{"compound": "Al10 Cu1 Ni8 Rh1", "space_group": "I4/mmm", "system": "under biaxial strain of +3% in the (001) plane", "method": "PBEsol+DMFT", "largest local d moment surviving at long times in the paramagnet [μ_B]": 0.054, "instantaneous d-shell moment (maximum over sites) [μ_B]": 1.073, "quasiparticle mass enhancement": 1.151}
{"compound": "Nb1 Te4 Ti2", "space_group": "C2/m", "system": "under biaxial strain of +0.75% in the (001) plane", "method": "PBEsol+DMFT", "largest local d moment surviving at long times in the paramagnet [μ_B]": 0.682, "instantaneous d-shell moment (maximum over sites) [μ_B]": 1.872, "quasiparticle mass enhancement": 1.642}
{"compound": "Fe1 H4 Na2", "space_group": "I4/mmm", "method": "PBEsol+DMFT", "largest local d moment surviving at long times in the paramagnet [μ_B]": 0.869, "instantaneous d-shell moment (maximum over sites) [μ_B]": 1.536, "quasiparticle mass enhancement": 2.906}
{"compound": "Au1 Rh1 S2", "space_group": "P6_3/mmc", "method": "PBEsol+DMFT", "largest local d moment surviving at long times in the paramagnet [μ_B]": 0.000, "instantaneous d-shell moment (maximum over sites) [μ_B]": 1.160}
{"compound": "Co1 Ni1 Pt2", "space_group": "P4/mmm", "method": "PBEsol+DMFT", "largest local d moment surviving at long times in the paramagnet [μ_B]": 1.199, "instantaneous d-shell moment (maximum over sites) [μ_B]": 1.762, "quasiparticle mass enhancement": 2.289}
{"compound": "Cr4VN3", "space_group": "P63/mmc", "method": "PBEsol+DMFT", "largest local d moment surviving at long times in the paramagnet [μ_B]": 2.725, "instantaneous d-shell moment (maximum over sites) [μ_B]": 3.001}
{"compound": "Co1 Cr1 Mn2", "space_group": "Fm-3m", "method": "PBEsol+DMFT", "largest local d moment surviving at long times in the paramagnet [μ_B]": 3.372, "instantaneous d-shell moment (maximum over sites) [μ_B]": 3.601}
{"compound": "ordered Fe3Sn0.5Ge0.5", "space_group": "P4/mmm", "system": "in the Fe6GaGe lattice", "method": "PBEsol+DMFT", "largest local d moment surviving at long times in the paramagnet [μ_B]": 1.720, "instantaneous d-shell moment (maximum over sites) [μ_B]": 2.272}
{"compound": "NbIrCu4", "space_group": "F-43m", "method": "PBEsol+DMFT", "largest local d moment surviving at long times in the paramagnet [μ_B]": 0.049, "instantaneous d-shell moment (maximum over sites) [μ_B]": 1.757, "quasiparticle mass enhancement": 1.030}
{"compound": "Co1 Ni2 Sn1", "space_group": "F-43m", "method": "PBEsol+DMFT", "largest local d moment surviving at long times in the paramagnet [μ_B]": 0.561, "instantaneous d-shell moment (maximum over sites) [μ_B]": 1.452, "quasiparticle mass enhancement": 1.879}
{"compound": "La2 Li1 Mg1 Ru2 Si4", "space_group": "C222", "system": "under biaxial strain of +3% in the (001) plane", "method": "PBEsol+DMFT", "largest local d moment surviving at long times in the paramagnet [μ_B]": 0.188, "instantaneous d-shell moment (maximum over sites) [μ_B]": 1.487, "quasiparticle mass enhancement": 1.111}
{"compound": "Nb5CrN6", "space_group": "C2/m", "method": "PBEsol+DMFT", "remark": "not the ground state", "largest local d moment surviving at long times in the paramagnet [μ_B]": 2.544, "instantaneous d-shell moment (maximum over sites) [μ_B]": 2.832}
{"compound": "Pt5NiSnSi2", "space_group": "I-4m2", "method": "PBEsol+DMFT", "largest local d moment surviving at long times in the paramagnet [μ_B]": 0.036, "instantaneous d-shell moment (maximum over sites) [μ_B]": 0.985, "quasiparticle mass enhancement": 1.070}
{"compound": "Bi2 Fe1 Pd1 Sr1", "space_group": "F222", "method": "PBEsol+DMFT", "largest local d moment surviving at long times in the paramagnet [μ_B]": 2.369, "instantaneous d-shell moment (maximum over sites) [μ_B]": 2.588}
{"compound": "C6 Ti1 Zr5", "space_group": "C2/m", "method": "PBEsol+DMFT", "largest local d moment surviving at long times in the paramagnet [μ_B]": 0.000, "instantaneous d-shell moment (maximum over sites) [μ_B]": 1.472, "quasiparticle mass enhancement": 1.008}
{"compound": "Ga5 Ir1 Nb1", "space_group": "P4/mmm", "method": "PBEsol+DMFT", "largest local d moment surviving at long times in the paramagnet [μ_B]": 0.235, "instantaneous d-shell moment (maximum over sites) [μ_B]": 1.758, "quasiparticle mass enhancement": 1.099}
{"compound": "F6 Fe1 Ge2", "space_group": "P-1", "system": "under biaxial strain of -1% in the (001) plane", "method": "PBEsol+DMFT", "largest local d moment surviving at long times in the paramagnet [μ_B]": 3.914, "instantaneous d-shell moment (maximum over sites) [μ_B]": 3.925}
{"compound": "Co5 Fe1 Ni6", "space_group": "Immm", "method": "PBEsol+DMFT", "largest local d moment surviving at long times in the paramagnet [μ_B]": 2.441, "instantaneous d-shell moment (maximum over sites) [μ_B]": 2.687}
{"compound": "Co1 Fe2 Ni9", "space_group": "P4/mmm", "method": "PBEsol+DMFT", "largest local d moment surviving at long times in the paramagnet [μ_B]": 2.501, "instantaneous d-shell moment (maximum over sites) [μ_B]": 2.730}
{"compound": "Pd3 Si4", "space_group": "C2/m", "method": "PBEsol+DMFT", "largest local d moment surviving at long times in the paramagnet [μ_B]": 0.000, "instantaneous d-shell moment (maximum over sites) [μ_B]": 0.765, "quasiparticle mass enhancement": 1.008}
{"compound": "Hf9 Nb1 O3 Ta2", "space_group": "P-3m1", "system": "-0.75% uniaxial strain parallel to [0001]", "method": "PBEsol+DMFT", "largest local d moment surviving at long times in the paramagnet [μ_B]": 0.129, "instantaneous d-shell moment (maximum over sites) [μ_B]": 1.747, "quasiparticle mass enhancement": 1.018}
{"compound": "C3 Fe6 N2", "space_group": "R-3m", "method": "PBEsol+DMFT", "largest local d moment surviving at long times in the paramagnet [μ_B]": 0.551, "instantaneous d-shell moment (maximum over sites) [μ_B]": 1.925, "quasiparticle mass enhancement": 1.612}
{"compound": "W3VTe8", "space_group": "P-6m2", "method": "PBEsol+DMFT", "largest local d moment surviving at long times in the paramagnet [μ_B]": 0.764, "instantaneous d-shell moment (maximum over sites) [μ_B]": 2.010, "quasiparticle mass enhancement": 1.632}
{"compound": "Ag3 Co4", "space_group": "R-3m", "system": "+0.75% uniaxial strain parallel to [11-20]", "method": "PBEsol+DMFT", "largest local d moment surviving at long times in the paramagnet [μ_B]": 1.170, "instantaneous d-shell moment (maximum over sites) [μ_B]": 1.743, "quasiparticle mass enhancement": 3.251}
{"compound": "Fe2 O1 Y1", "space_group": "Imma", "system": "-1.5% strain along the [010] axis, no transverse cell relaxation", "method": "PBEsol+DMFT", "remark": "doubtful: the result may have an error that comes from the set-up or the analysis", "largest local d moment surviving at long times in the paramagnet [μ_B]": 0.877, "instantaneous d-shell moment (maximum over sites) [μ_B]": 1.925, "quasiparticle mass enhancement": 2.447}
{"compound": "Mo1 O8 Ti2 Zr1", "space_group": "P422", "method": "PBEsol+DMFT", "largest local d moment surviving at long times in the paramagnet [μ_B]": 1.800, "instantaneous d-shell moment (maximum over sites) [μ_B]": 2.155}
{"compound": "Cu3 O4 Sr1", "space_group": "Cmmm", "method": "PBEsol+DMFT", "largest local d moment surviving at long times in the paramagnet [μ_B]": 0.468, "instantaneous d-shell moment (maximum over sites) [μ_B]": 0.910, "quasiparticle mass enhancement": 3.399}
{"compound": "NiS2", "space_group": "R-3m", "method": "PBEsol+DMFT", "largest local d moment surviving at long times in the paramagnet [μ_B]": 0.104, "instantaneous d-shell moment (maximum over sites) [μ_B]": 1.121, "quasiparticle mass enhancement": 1.158}
{"compound": "Au9 Fe1 Zn2", "space_group": "P4/mmm", "method": "PBEsol+DMFT", "largest local d moment surviving at long times in the paramagnet [μ_B]": 2.800, "instantaneous d-shell moment (maximum over sites) [μ_B]": 2.869}
{"compound": "Cl5 Mn1 Na3", "space_group": "I4/mcm", "method": "PBEsol+DMFT", "largest local d moment surviving at long times in the paramagnet [μ_B]": 4.833, "instantaneous d-shell moment (maximum over sites) [μ_B]": 4.849}
{"compound": "Pt1 Ru1 Ta2", "space_group": "Cmmm", "system": "+1.6% uniaxial strain parallel to [001]", "method": "PBEsol+DMFT", "largest local d moment surviving at long times in the paramagnet [μ_B]": 0.000, "instantaneous d-shell moment (maximum over sites) [μ_B]": 1.487, "quasiparticle mass enhancement": 1.025}
{"compound": "Al2 Co3 Mn1", "space_group": "P-3m1", "system": "+1.5% uniaxial strain parallel to [0001]", "method": "PBEsol+DMFT", "largest local d moment surviving at long times in the paramagnet [μ_B]": 3.228, "instantaneous d-shell moment (maximum over sites) [μ_B]": 3.452}